Compound; Symmetry; Method; Remark; Result
LiBa2GaO4; P21/m; DFT (r2SCAN); -; calculated Eg (direct) 4.29 eV
Ca1 F6 Pb1 Rb2; Fm-3m; hybrid DFT (HSE06); -; "calculated Eg (direct) 6.32 eV; bandgap calculated with spin–orbit coupling (SOC) 5.77 eV; calculated SOC-corrected minimum direct gap 5.77 eV"
Au1 N1 Sr2; R3m; DFT (r2SCAN); -; "calculated Eg (direct) 0.89 eV; bandgap calculated with spin–orbit coupling (SOC) 0.73 eV"
Ag1 Cu1 P2 Rb4; C2/m; hybrid DFT (HSE06); -; "calculated Eg (direct) 1.83 eV; bandgap calculated with spin–orbit coupling (SOC) 1.83 eV"
P-copper(I) tetrathiomolybdate; -; hybrid DFT (HSE06); -; "calculated Eg (direct) 2.30 eV; bandgap calculated with spin–orbit coupling (SOC) 1.82 eV"
C16H12Cl2O3; Cc; hybrid DFT (HSE06); -; "calculated Eg (direct) 4.08 eV; bandgap calculated with spin–orbit coupling (SOC) 4.06 eV"
Co1 O4 Ta1; P2/c; r2SCAN+U; -; "calculated Eg (direct) 2.06 eV; bandgap calculated with spin–orbit coupling (SOC) 1.97 eV; calculated SOC-corrected minimum direct gap 2.06 eV"
K1 Rb1 Te2; P-62m; hybrid DFT (HSE06); -; "calculated Eg (direct) 1.71 eV; bandgap calculated with spin–orbit coupling (SOC) 0.92 eV; calculated SOC-corrected minimum direct gap 1.53 eV"
scandium tellurite; P2_1/c; hybrid DFT (HSE06); -; "calculated Eg (direct) 4.74 eV; bandgap calculated with spin–orbit coupling (SOC) 4.65 eV"
CsYFe2Cl8; P-1; hybrid DFT (HSE06); -; calculated Eg (direct) 3.72 eV
Bi1 O8 Os1 Sc2; Cmmm; hybrid DFT (HSE06); -; calculated Eg (direct) 1.09 eV
Dy1 O8 P2 Tb1; I-4m2; hybrid DFT (HSE06); 4f levels left out; calculated Eg (direct) 7.99 eV
Pm1 S6 Tb2 Tl3; C2/m; hybrid DFT (HSE06); 4f levels left out; "calculated Eg (direct) 2.60 eV; bandgap calculated with spin–orbit coupling (SOC) 2.17 eV; calculated SOC-corrected minimum direct gap 2.42 eV"
O6 Sr1 U1 V1; P312; r2SCAN+U; -; "calculated Eg (direct) 1.10 eV; bandgap calculated with spin–orbit coupling (SOC) 1.01 eV"
F5 Li2 V1; C2/c; r2SCAN+U; -; calculated Eg (direct) 1.96 eV
La1 N4 Nb1 Sr2; Pmn2_1; hybrid DFT (HSE06); -; "calculated Eg (direct) 2.74 eV; bandgap calculated with spin–orbit coupling (SOC) 2.70 eV"
In1 N1 O1 Zn1; Pca2_1; hybrid DFT (HSE06); -; "calculated Eg (direct) 1.34 eV; bandgap calculated with spin–orbit coupling (SOC) 1.33 eV"
As1 Ba3 O6; Cmc2_1; hybrid DFT (HSE06); -; calculated Eg (direct) 1.17 eV
C15H17N3O2; P2_1; r2SCAN+rVV10; -; calculated Eg (direct) 3.37 eV
F1 Fe1 Nb1 O3; P2_1/m; hybrid DFT (HSE06); -; calculated Eg (direct) 2.78 eV
Al1 Cr2 S6 Sc1; R3; hybrid DFT (HSE06); -; calculated Eg (direct) 1.96 eV
Ga1 O6 Sc1 Zn3; R3m; hybrid DFT (HSE06); -; "calculated Eg (direct) 3.41 eV; bandgap calculated with spin–orbit coupling (SOC) 3.39 eV"
S4 Sn1 Zr1; C2/m; hybrid DFT (HSE06); -; "calculated Eg (direct) 1.39 eV; bandgap calculated with spin–orbit coupling (SOC) 0.84 eV; calculated SOC-corrected minimum direct gap 1.38 eV"
Br6 K1 Pu1 Sr1; P-31c; hybrid DFT (HSE06); -; calculated Eg (direct) 3.56 eV
Am1 K1 O6 Ra1 W1; F-43m; hybrid DFT (HSE06); -; calculated Eg (direct) 2.28 eV
C7H16AgB11N4; P-1; hybrid DFT (HSE06); -; "calculated Eg (direct) 6.03 eV; bandgap calculated with spin–orbit coupling (SOC) 5.92 eV"
K2ZnPu3O12; P-1; r2SCAN+U; -; "calculated Eg (direct) 1.33 eV; bandgap calculated with spin–orbit coupling (SOC) 1.09 eV"
Br1 Cs3 Mo2 O7; P6_3/mmc; hybrid DFT (HSE06); -; "calculated Eg (direct) 4.18 eV; bandgap calculated with spin–orbit coupling (SOC) 4.05 eV; calculated SOC-corrected minimum direct gap 4.05 eV"
Ag1 Al2 Br8 K1; P-3; hybrid DFT (HSE06); -; "calculated Eg (direct) 4.53 eV; bandgap calculated with spin–orbit coupling (SOC) 4.41 eV"
Ba6RhP2Cl3; C2/m; hybrid DFT (HSE06); -; "calculated Eg (direct) 2.03 eV; bandgap calculated with spin–orbit coupling (SOC) 2.00 eV"
C13H13N3O2; P2_1; hybrid DFT (HSE06); -; "calculated Eg (direct) 4.84 eV; bandgap calculated with spin–orbit coupling (SOC) 4.76 eV"
Na3BiCl6; C2; hybrid DFT (HSE06); -; "calculated Eg (direct) 4.99 eV; bandgap calculated with spin–orbit coupling (SOC) 3.91 eV; calculated SOC-corrected minimum direct gap 3.95 eV"